Ta₂Mo₂Se₅S₃, 2D slab; PET-OMat-S (machine-learned potential); mixing enthalpy ΔH_mix with respect to Mo₄Se₅S₃ and Ta₄Se₅S₃ in the same 2D structure: 4.952 meV atom⁻¹